Computed values

TiLa2N2S2 [I4/mmm] | PET-OMAD-S (machine-learned potential) | bulk modulus 90 GPa
Sc2Ba2O5 [P4/mmm], under an applied pressure of 3 GPa | PET-OMat-S (machine-learned potential) | volume 15.7 Å3/atom
TiSSe [C2], I212121 atomic arrangement | PBEsol | volume 25.5 Å3/atom
ordered ZrMo1.5W0.5O8 [P1], biaxially strained by -1% in the (001) plane | r2SCAN (remark: doubtful) | effective mass of electrons 1.81 mₑ
ordered Mg2Zn0.5Hg0.5As2 [P3m1], uniaxial strain ε = -3% along [0001] | LDA | volume 19.7 Å3/atom
NiPd2MnFe4 [P4/mmm] | r2SCAN | calculated energy band gap 0.00 eV
α-gallium oxide [R-3c], +6.75% shear, axes [11-20] and [1-100] | SCAN | calculated minimum direct band gap 3.415 eV; vs experiment: unstrained Ga2O3 (α (corundum), R-3c): smallest direct gap 5.3 eV
InAgCdMgS4 [Cm] | HSE06 | calculated minimum direct band gap 1.558 eV | median energy of optical transitions 7.015 eV
C20H10N4O2 [P-1], at 4 GPa | HSE06+D3(BJ) | effective mass of electrons 1.27 mₑ
hexagonal La2O3 [P-3m1], +2.4% shear strain between [0001] and [1-100] | HSE06 (remark: doubtful) | hole eff. mass (directional harmonic avg.) 1.549 mₑ
LiSe2 [Pa-3] | PET-MAD-S 1.6 (machine-learned potential) | volume 21.8 Å3/atom
dolomite-type MgCdC2O6 [R-3], -4.5% uniaxial strain along [11-20], other dimensions held | HSE06 (remark: doubtful) | hole eff. mass (directional harmonic avg.) 2.327 mₑ